DFT results

We ran r2SCAN on hole self-trapping in Ga$_2$Na$_2$GeO$_6$ in C2/m and found that its trapping energy E$_{trap}$ is 0.71 eV, its level position above the VBM is 2.02 eV and its lattice distortion energy is 1.31 eV. When a self-trapped electron in AgCuGa2Se4 in I-4 is calculated with r2SCAN (remark: no self-trapped carrier was found), the trapping energy E$_{trap}$ is 0.00 eV.